Pd2AgGa (P4/mmm) | WC (remark: doubtful: it includes the strain energy of another functional's geometry) | E_form: -0.44 eV per atom
delafossite CuInO2 (R-3m) | SevenNet-0 (machine-learned potential) | E_form: -1.18 eV per atom
Mg₂SiAl₂ (P2/m) | WC (remark: doubtful: it includes the strain energy of another functional's geometry) | E_form: 0.05 eV per atom
IrRhGe2 (Pmc21), 1 + 1 superlattice | DFT (PBEsol) | E_form: -0.46 eV per atom
LaYAs₂Te₂ (Pmc2₁), (1+1) SL | r2SCAN+rVV10 (remark: doubtful: it includes the strain energy of another functional's geometry) | E_form: -1.41 eV per atom
NbMoSe₄ (P3m1), (3+3) SL | rev-vdW-DF2 | E_form: -0.77 eV per atom
WMoRuRh (P4mm), (1+1) SL | TM (remark: doubtful: it includes the strain energy of another functional's geometry) | E_form: -0.05 eV per atom
Mo2IrPt5 (Amm2) | r2SCAN meta-GGA | E_form: -0.24 eV per atom
Sc₂SeSF₂ (P2₁/m), (4+4) SL | r2SCAN meta-GGA | E_form: -2.94 eV per atom
Cs₂PtH₂ (I4/mmm) | DFT (PBEsol) | E_form: -0.30 eV per atom
AgInSeS (Pc), (2+2) SL | MACE-MPA-0 (machine-learned potential) | E_form: -0.36 eV per atom
Sr₂AgHgBi₂ (P3m1), (1+1) SL | PET-MAD-S 1.6 (machine-learned potential) | E_form: -0.68 eV per atom
NiPdB (P4/mbm), (1+1) SL | DFT (PBEsol) | E_form: -0.19 eV per atom
Nb₃Zn (Pm3̄n) | WC (remark: doubtful: it includes the strain energy of another functional's geometry) | E_form: 0.00 eV per atom
Ag3Au3Sn2 (Pmm2), 1 + 1 superlattice | PET-MAD-S 1.6 (machine-learned potential) | E_form: 0.01 eV per atom
CoNiCuAl₃ (Pmma), (2+2) SL | SevenNet-0 (machine-learned potential) | E_form: -0.52 eV per atom
PtAlIn (P4/nmm), 1 + 1 superlattice | r2SCAN meta-GGA | E_form: -0.78 eV per atom
ordered KAlSe₀.₅S₁.₅ (Cm) | r2SCAN+rVV10 (remark: doubtful: it includes the strain energy of another functional's geometry) | E_form: -1.36 eV per atom
Ti₂Pb (Cmcm) | DFT (PBEsol) | E_form: -0.13 eV per atom
BaAg₂ZnSi (Imm2) | r2SCAN+SOC | E_form: -0.18 eV per atom
AuCO₃ (R3̄c) | MS-B86bl (remark: doubtful: it includes the strain energy of another functional's geometry) | E_form: -0.39 eV per atom
TiAlRu (Pmmm), (1+1) SL | MS-PBEl | E_form: -0.56 eV per atom
Zr2Ta2FeCo (P422), 2 + 2 superlattice | MS0 (remark: doubtful: it includes the strain energy of another functional's geometry) | E_form: -0.12 eV per atom
ordered TaAs₀.₅P₀.₅ (Imm2), (3+3) SL | DFT (PBEsol) | E_form: -0.80 eV per atom
TiSnSe₂S₂ (Cm), (1+1) SL | DFT-LDA (remark: doubtful: it includes the strain energy of another functional's geometry) | E_form: -0.85 eV per atom
MgZnC₃ (P2/m), (1+1) SL | r2SCAN meta-GGA | E_form: 0.25 eV per atom
HgCu₂SbSe₂S₂ (Cm), (2+2) SL | r2SCAN meta-GGA | E_form: -0.21 eV per atom
HfZrCS (P6̄m2) | r2SCAN meta-GGA | E_form: -1.56 eV per atom
scheelite-type barium tungsten oxide (I4₁/a) | DFT (PBEsol) | E_form: -2.68 eV per atom; vs measured: formation enthalpy = -407.7 kcal/mol (298 K)
Pb₃SnSe₂S₂ (Pmm2), (1+1) SL | PET-OMAD-S (machine-learned potential) (remark: doubtful) | E_form: -0.50 eV per atom
NbPt2 (Immm) | rMS-RPBEl (remark: doubtful: it includes the strain energy of another functional's geometry) | E_form: -0.77 eV per atom
HfVSe2S2 (P-3m1), 2 + 2 superlattice | DFT (PBEsol) (remark: doubtful: it includes the strain energy of another functional's geometry) | E_form: -1.04 eV per atom